{"compound": "short-circuited capacitor of tetragonal P4mm PbZr0.5Ti0.5O3(001) with TiN(001) electrodes", "system": "17 cation planes thick, ending in PbO, ordered alloy, rock-salt TiN strained to fit the film, abrupt single-domain model", "method": "r2SCAN+rVV10", "remark": "not checked against measurements; the electrode is strained by up to 5.5%; a band edge is near the Fermi level in r2SCAN+rVV10, so carriers may spill into the film", "polarization perpendicular to the film for the geometry of its central layers, taken at zero electric field [μC/cm²]": 88.6}
{"compound": "pristine Mo(110)", "system": "Cl atom (in Cl2W; bonded to W) of reacted WCl6 (split into Cl2W (on Mo) and 4 × Cl (on Mo)), coverage 0.89 per nm²", "method": "RPBE ΔSCF on r2SCAN+rVV10 geometries", "remark": "not checked against measurements; other products may be lower", "Cl 2p3/2 binding energy shift relative to Cl bonded to W in gas-phase WCl6 (work function of the adsorbate-free surface added) [eV]": -2.66}
{"compound": "the reaction IrH(CO)4* → IrH(CO)3* + CO* on Ir(111) precovered with 5.8 NH per nm²", "system": "1.03 nm² cell", "method": "RPBE//rev-vdW-DF2", "remark": "the layer rearranges into a higher form than its reference, and a lower one may exist; an earlier saddle may be higher; the top lies below the separated reactants or products", "E_TS relative to the gas-phase reactant [eV]": -0.77}
{"compound": "(OH + H)/Ge(100)-(2×1) (one pair per dimer, all OH on one side of the row)", "system": "N atom (in C4H13N2Si; bonded to 2 C and Si; accepting an H bond from O) of the adsorbed product of the step O-H* + SiH(NMe2)3 → O-SiH(NMe2)2* + HNMe2, coverage 0.78 per nm²", "method": "r2SCAN on r2SCAN+rVV10 geometries", "remark": "the product may have lower forms", "ground-state QTAIM charge of N [e]": -1.55, "N Bader charge (core-hole state, incl. hole charge) [e]": -1.33, "ΔN_Bader of the adsorbate (core-hole state minus ground state, overestimates charge transfer)": 0.14}
{"compound": "H transfer to the surface (SiH4* → SiH3* + H*) on the Si-terminated TaSi2(10-12) slab with a preadsorbed Br layer of 7.9 atoms nm⁻²", "system": "1.53 nm² cell", "method": "rev-vdW-DF2", "remark": "this method missed its lab check on clean surfaces' barriers; the surface itself rearranges; it may split as it lands; the layer has a lower arrangement that the search missed; the layer rearranges into a higher form than its reference, and a lower one may exist; may include a further rebuilding of the surface; getting through the layer probably has a higher barrier", "energy barrier for the surface reaction from the adsorbed initial state [eV]": 1.18}
{"compound": "amorphous In-Ga-O with In:Ga = 1:1", "system": "In atom (bonded to 6 O; to 7 O without the defect; 2.26 Å from the defect) at an O vacancy holding one H (charge +1; as H on metal; the missing O was bonded to 2 In and 2 Ga; nearest metals Ga at 1.6 Å, In at 2.2 Å, In at 2.3 Å, Ga at 2.6 Å and Ga at 3.6 Å)", "method": "r2SCAN", "remark": "such values missed their lab check, which had only other elements; a learned potential made the glass", "quadrupole coupling constant C_Q of ¹¹⁵In [MHz]": -94, "asymmetry η_Q of the quadrupole coupling tensor": 0.25}
{"compound": "perovskite BaTiO3 with 1 Zn for Ti and 2 Nb for Ti in 8 formula units", "system": "lowest arrangement found, stress-free, space group Cm", "method": "HSE06 on r2SCAN+rVV10 geometries", "remark": "not checked against measurements", "calculated bandgap energy [eV]": 3.4}
{"compound": "GaEt3 adsorbed on fluorinated rutile SnO2(110), with 4.7 terminal F and 4.7 bridging F per nm²", "system": "coverage 0.78 per nm², reacted: split into GaC4H10 (on F) and C2H5 (on F), 1 Ga-C bond opened", "method": "rev-vdW-DF2//r2SCAN+rVV10", "remark": "not checked against measurements; electrons probably enter the slab's conduction band, so it's sensitive to the cell and method; depends on the slab's thickness; other products may be lower", "reactive adsorption energy relative to the gas-phase molecule (negative = exothermic) [eV]": -3.22}
{"compound": "a single In adatom on Pd(100)", "method": "PBEsol", "remark": "the same calculation in r2SCAN+rVV10 missed its lab check on metal adatoms", "adatom binding energy relative to the free atom (negative = bound) [eV]": -4.447}
{"compound": "Ti_Si at the CoSi2(111)/Ru(0001) coincidence interface (Si-terminated CoSi2)", "system": "one solute atom per 0.86 nm², matched at 7:13 surface cells, rotated by 5.2°, Ru strained by 2% and 2%", "method": "PBEsol", "remark": "not checked against measurements; an idealized interface, with no sites tried inside the Ru", "minimum segregation energy over all sites, relative to a substitutional site in bulk CoSi2 (negative if bound) [eV]": -0.50}
{"compound": "2H-tungsten diselenide", "space_group": "P6_3/mmc, #194", "system": "(O_Se + P_Se) complex, 2H polytype, at the measured lattice, charge 0, C1 symmetry, local vibrational mode: the 3rd highest of 7", "method": "r2SCAN", "wave number within the harmonic approximation [cm^-1]": 484, "harmonic vibrational frequency with ¹⁸O substituted for ¹⁶O at the defect O atom [cm^-1]": 458}
{"compound": "amorphous SiO2 with 4.1 OH per nm²", "system": "band of the bend of OH bonded to Si (mixed with the Si-O stretch of OH bonded to Si; the lower in wavenumber of 2 such; one mode per cell) at the reacting site before the step O-H* + O-SiH3* → (O)2SiH2* + H2 (earlier: SiH3(NiPr2) binds at O-H and loses NiPr2 as HNiPr2), 1.5 nm² cell", "method": "r2SCAN+rVV10", "remark": "not checked against measurements; one small patch, and a learned potential made the glass", "I_IR per cell (E ⊥ surface) [km/mol]": 160}
{"compound": "monoclinic ZrO2", "space_group": "P21/c", "system": "Ti on Zr's site next to a vacancy of O, charge 0, spin 1, on the O site with 3 Zr at a mean 2.09 Å, about C1 symmetry, nucleus: O with 4 Zr at 2.10 to 2.28 Å, 4.92 Å from the atom with the most spin", "method": "PBEsol on HSE06 geometries", "¹⁷O A_iso [MHz]": -2.42, "anisotropic ¹⁷O hyperfine coupling constant b (A∥ = a + 2b) [MHz]": -0.57, "N↑ − N↓ in the atom's Voronoi cell [electrons]": 0.009}
{"compound": "interstitial H in amorphous In-Sn-O with an In/Sn atomic ratio of 5/1", "system": "mean over sites", "method": "DD-PBE0", "remark": "a learned potential made the glass; not checked against measurements; leaves out levels buried in the valence band, so may be too shallow; some of its traps are shallow in r2SCAN, and may ionise in a larger cell", "ε_KS − ε_CBM for the occupied defect state, charge -1, hydroxyl with two trapped electrons beside it [eV]": -1.29}
{"compound": "rhombohedral BTO", "system": "Zn_Ti", "method": "DD-RSH-CAM", "q_max (stable charge states) [e]": 2, "lowest stable defect charge state [e]": -2}
{"compound": "amorphous In-Zn-O with In:Zn = 1:2", "system": "O atom (of a hydroxyl; neighbours Zn at 2.05 Å (which has 4 O), Zn at 2.12 Å (4 O), In at 2.25 Å (6 O); H at 0.971 Å; 0.97 Å from the defect) at interstitial H (charge +1; as a hydroxyl; nearest metals Zn at 2.4 Å, Zn at 2.5 Å, In at 2.7 Å, In at 2.7 Å and Zn at 3.0 Å)", "method": "HSE06 ΔSCF on r2SCAN geometries", "remark": "a learned potential made the glass; without the cell's charged background, about 0.2 eV higher per unit of positive charge", "O 1s XPS binding energy shift vs. the mean over O atoms in the defect-free film [eV]": 2.09}
{"compound": "pristine Pt(111)", "system": "ordered monolayer of the sulfonic acid C18H38O3S (R-SO3H → RSO3* + ½ H2, R = octadecyl), 5 molecules per nm², 1 per cell", "method": "BEEF-vdW on rev-vdW-DF2 geometries", "remark": "not checked against measurements; includes a rearrangement of the surface", "per-molecule reaction energy ΔE_r (from the uncoated surface and gaseous reactant, ΔE_r < 0 favorable) [eV]": -0.86}
{"compound": "gaseous SnHEt", "system": "name: ethylhydridotin", "method": "G0W0@ωB97X-D3(BJ)//ωB97X-D3(BJ)", "remark": "not checked against measurements", "BE of occupied level 8 (levels counted from the highest, degeneracies grouped) [eV]": 20.1, "BE of occupied level 9 (levels counted from the highest, degeneracies grouped) [eV]": 23.9}
{"compound": "initially bare amorphous InGaZnO4, then with 7.7 HCl per nm² added", "system": "recoil ejection of GaCl from the surface, kick along the outward normal to the group GaCl as a whole with ligands that it shared with its neighbours, which has 3 Ga-O, 1 Ga-Cl and 1 Cl-Zn bonds to the surface and whose Ga lies 4.11 Å below the highest atom, 1.16 nm² cell at 0 K, one trajectory after a recoil of 12.54 eV, the departing fragment being the kicked atoms with any ligands that hung on them, less any that have broken away", "method": "r2SCAN molecular dynamics", "remark": "may be off, as the trajectory didn't conserve energy well; a learned potential made the glass", "KE_⊥ of the departing fragment at 111.8 fs [eV]": 1.99, "KE_⊥ of the departing fragment at 137.9 fs [eV]": 1.70, "KE_⊥ of the departing fragment at 172.87 fs [eV]": 0.80, "KE_⊥ of the departing fragment at 219.51 fs [eV]": 0.46, "KE_⊥ of the departing fragment at 272.73 fs [eV]": 0.33, "KE_⊥ of the departing fragment at 328.76 fs [eV]": 0.38}
{"compound": "reactant complex of the gas-phase oxidative addition NbHCp2 + SiH2Cl2 → NbH(SiH2Cl)Cp2Cl", "system": "triplet", "method": "ωB97X-D3(BJ)", "S − S(separated reactants) at 298 K and 1 bar [J/(mol K)]": -148.1, "net Hirshfeld charge on the first reactant moiety [e]": 0.07, "α minus β electron population on the first reactant's atoms": 1.97}
{"compound": "m-HfO2(-111) fluorinated to 18.3 F per nm²", "system": "etch step HCl(g) → Cl (on 1 Hf) + H (on 1 O), with the surface's Hf-F and Hf-F formed, and O-Hf and Hf-F parted (HCl splitting its H-Cl bond, starting over Hf and O), 1.31 nm² cell", "method": "HSE06-D3(BJ)//r2SCAN+rVV10", "remark": "not checked against measurements; the surface is metastable, as it has a lower form", "adsorption energy before reaction (negative if bound) [eV]": -0.42, "E(product) − E(separated reactants) [eV]": 0.60}
{"compound": "sapphire (aluminum oxide)", "system": "Ta_i, net spin 1 μB at charge +2 and 2 μB at charge +1", "method": "HSE06", "remark": "one charge is never the lowest (negative U)", "(+/2+) charge transition level above the VBM [eV]": 5.22, "(+/2+) charge transition level below the CBM [eV]": 2.90}
{"compound": "bare tetragonal SrTiO3(001), TiO2-ended", "system": "etch step *TiBr + HBr(g) → *TiBr-Br + H (on 1 O) (HBr splitting its H-Br bond; once the site has reacted with 1 HBr), 1.21 nm² cell", "method": "ωB97M-V//r2SCAN+rVV10", "remark": "not checked against measurements; other bonds change too", "E(product) − E(separated reactants) [eV]": -1.76}
{"compound": "wurtzite gallium nitride", "system": "(Cd_Ga + Fe_Ga) complex, charge 0, spin 2, about C1 symmetry, nucleus: Cd with 4 N at 2.16 to 2.24 Å, part of the defect, 3.2 Å from the atom with the most spin", "method": "HSE06", "remark": "the isotropic part lacks core polarization", "A_iso(¹¹¹Cd) [MHz]": -49.0, "b(¹¹¹Cd) [A∥ = a + 2b] [MHz]": 3.28}